We ran HSE06 ΔSCF on r2SCAN+rVV10 geometries on a surface Al atom (bonded to F and 4 O, and to As of the adsorbate; 1.8 Å below the adsorbate-free surface's top heavy atom) beside intact adsorbed AsH3 on amorphous Al2O3 surface at a coverage of 7.2 F atoms per nm² (surface coverage 0.90 nm⁻²) (remark: its lab check passed, but had no case like this; one small patch, and a learned potential made the glass; the surface is metastable, as it has a lower form; its calibration, in a metal, may not carry over) and found that its EB(Al 2p3/2) (adsorbate-free surface E_vac = 0, calibrated to one experimental line) is 81.72 eV.